crystal & symmetry & system & theory & volume per atom [Å³/atom] \\
\hline
Sc$_2$Si & P$\bar{3}$m1 & - & HSE06+D3(BJ) & 24 \\
PtNi$_3$Al$_4$ & Cmmm & - & DFT (LDA) & 12 \\
CaAu$_2$Sn$_2$ & I4/mmm & - & DFT-HSE06 & 25 \\
cubic perovskite SrFeO$_3$ & Pm$\bar{3}$m & - & r²SCAN+rVV10 & 11 \\
Ga$_5$NAs$_4$ & I$\bar{4}$ & - & DFT-r2SCAN & 20 \\
CsTlCu$_2$Br$_4$ & I222 & - & DFT-PBEsol & 33 \\
IrNi & Pmmn & - & AM05 & 12 \\
Hf$_2$Si & I4/mcm & +1% uniaxial deformation along [110] & AM05 & 18 \\
LaPd$_4$Ag$_2$ & I4/mmm & - & PET-OMAD-S (machine-learned potential) & 18 \\
Sc$_2$BN$_3$ & C2/m & - & DFT-r2SCAN & 11 \\
Rb2TeO2F4 & I4/m & - & DFT-PBEsol & 19 \\
NaIrS$_2$ & P3m1 & - & DFT-r2SCAN & 19 \\